DFT results

α′-gallium sesquisulfide [Cc]
functional: r2SCAN-L
formation energy from the elements: -0.78 eV/atom
lab value: formation enthalpy -122.8 kcal/mol (298 K)

monoclinic TeCl$_{4}$ (tellurium tetrachloride) [C2/c]
functional: r2SCAN meta-GGA
formation energy from the elements: -0.74 eV/atom
lab value: formation enthalpy -326.4 kJ/mol (298 K)